At the RPBE level, SiH2 adsorbed on Ir(111)-(2×2)-O with 0.25 ML O in fcc hollows (adsorbed as the whole molecule, 0.98 per square nanometre) (remark: at best metastable, as a reacted form is lower in r2SCAN+rVV10; a bond of the surface opens) shows a shortest bond from adsorbate Si to surface Ir of 2.38 Å.